Relaxed structures from a DFT study of Si on B's site next to a vacancy of B in BN (P63/mmc); at the measured lattice

They can include metastable forms, forms that only their symmetry keeps from distorting, and reference structures, such as a clean host or a free molecule. Many lattices were held, and may come from another functional. Learned potentials proposed many of the starting structures, and made any amorphous part.

A supercell with the defect (82 B, 84 N and 1 Si atoms, charge -3, net moment 1 μB), relaxed in HSE06:
167
Lattice="-8.764 6.5056 -6.661 -8.764 6.5056 6.661 8.764 6.5056 -6.661" pbc="T T T"
B -1.303 12.297 -11.681
N -1.301 13.746 -11.691
N -0.046 11.575 -11.632
B -3.745 9.403 -9.133
N -5.013 10.126 -8.591
N -2.469 10.127 -8.617
B -6.236 9.408 -8.455
B -1.25 9.406 -8.487
B -5.002 11.543 -8.457
B -2.486 11.543 -8.469
N 0.018 10.124 -8.356
N -3.742 12.283 -8.447
B -3.742 13.719 -8.369
B 1.266 9.404 -8.339
B 3.774 9.404 -8.316
N 2.52 10.124 -8.309
B 0.018 11.567 -8.33
N -6.25 12.288 -8.33
N -1.235 12.288 -8.342
B -6.248 13.73 -8.337
B -1.237 13.728 -8.315
N -4.991 14.453 -8.344
N -2.491 14.452 -8.325
B -4.992 15.899 -8.335
N -6.239 16.627 -8.339
B -10.032 14.51 -5.336
N 2.442 7.196 -5.055
B 3.69 7.928 -5.052
N 3.671 9.359 -5.05
N -3.803 5.043 -4.984
N -1.298 5.03 -4.979
N 1.211 5.024 -4.965
N -6.307 5.057 -4.982
N 3.715 5.051 -4.972
N 6.219 5.077 -5
B -0.042 5.742 -4.988
B 2.462 5.749 -5.011
B -7.561 5.784 -4.983
B -5.054 5.772 -4.987
B -2.549 5.759 -4.988
B 4.962 5.784 -4.998
N -7.562 7.23 -4.998
N -5.059 7.215 -4.995
N -2.56 7.201 -5.01
N -0.061 7.187 -5.022
N 4.956 7.23 -5.049
B -6.309 7.944 -4.998
B -3.807 7.931 -5.006
B -1.311 7.917 -5.018
B 1.185 7.909 -5.042
B -8.816 7.962 -5.005
B 6.206 7.965 -5.03
N 1.164 9.347 -5.047
N -8.815 9.404 -4.983
N -6.31 9.388 -4.996
N -3.814 9.376 -5.012
N -1.322 9.363 -5.034
B -7.561 10.12 -4.986
B -5.059 10.104 -5.011
B -2.567 10.093 -5.029
B -0.077 10.086 -5.037
B 2.409 10.074 -5.046
B -10.073 10.153 -4.964
N -2.57 11.542 -5.026
N -0.091 11.531 -5.024
N -7.543 11.564 -4.984
N -5.056 11.552 -5.007
B -8.799 12.296 -4.996
B -6.301 12.283 -4.992
B -3.809 12.271 -5.014
B -1.322 12.264 -5.019
N -6.296 13.73 -4.97
N -3.803 13.72 -5.002
N -1.307 13.711 -5.001
N -8.787 13.752 -5.042
B -5.051 14.448 -4.984
B -2.548 14.438 -4.997
B -7.553 14.459 -4.979
N -7.556 15.909 -4.984
N -5.052 15.895 -4.984
B -8.825 16.629 -4.958
B -6.308 16.623 -4.983
N -10.034 11.581 -4.915
N -10.075 15.92 -4.942
B -11.334 16.653 -4.682
N -12.506 14.444 -2.005
B -13.736 13.745 -1.868
B -11.277 13.74 -1.877
N -15.009 14.46 -1.784
N -10.003 14.458 -1.815
B 0.013 2.898 -1.652
N 1.261 3.618 -1.653
N 1.273 7.956 -1.678
B 1.27 9.4 -1.685
N -12.506 10.115 -1.655
N 0.023 10.129 -1.692
B -15 11.572 -1.698
B -12.507 11.568 -1.685
B -10.012 11.57 -1.661
B -7.506 11.57 -1.657
B 0.021 11.569 -1.688
N -13.754 12.288 -1.713
N -11.258 12.285 -1.675
N -8.755 12.291 -1.677
N -6.251 12.292 -1.668
N -3.744 12.289 -1.658
N -1.236 12.289 -1.672
B -8.765 13.743 -1.73
B -6.251 13.738 -1.678
B -3.742 13.733 -1.666
B -1.235 13.735 -1.671
N -7.5 14.461 -1.695
N -4.995 14.458 -1.675
N -2.491 14.455 -1.666
B -2.49 2.896 -1.641
N -3.742 3.615 -1.638
N -1.241 3.614 -1.628
B -6.234 5.072 -1.602
B 1.255 5.065 -1.633
N -7.495 5.788 -1.629
N 0.009 5.789 -1.569
B -7.492 7.234 -1.615
B 0.002 7.245 -1.599
N -8.752 7.953 -1.631
N -6.25 7.959 -1.602
B -11.256 9.393 -1.649
B -8.754 9.399 -1.629
B -6.247 9.4 -1.611
B -1.232 9.389 -1.614
N -10.006 10.119 -1.63
N -7.505 10.125 -1.632
N -5 10.126 -1.628
N -2.49 10.124 -1.592
B -4.997 11.563 -1.649
B -2.49 11.557 -1.638
B -3.725 5.076 -1.528
B -1.259 5.073 -1.536
N -4.993 5.789 -1.541
B -4.976 7.248 -1.504
N -1.216 7.973 -1.542
B -3.746 9.38 -1.546
N -2.492 5.774 -1.424
N -3.754 7.968 -1.433
B -2.462 7.259 -0.977
N -2.304 7.334 0.582
B -3.843 3.597 1.616
N -6.402 4.99 1.637
N -3.934 5.001 1.591
N -2.563 2.899 1.656
B -7.605 5.755 1.661
B -5.174 5.752 1.677
Si -2.701 6.172 1.744
N -7.571 7.198 1.711
B -8.8 7.92 1.695
N -11.31 9.378 1.674
N -8.795 9.37 1.706
B -12.561 10.105 1.678
B -10.045 10.091 1.688
N -5.074 7.121 1.814
B -6.234 7.88 1.82
B -7.513 10.073 1.763
N -6.263 9.371 1.901
B -5.005 10.125 2.058
N -3.76 9.618 2.581
B -7.485 7.237 4.941
N -7.493 5.787 4.963
N -8.749 7.953 4.985
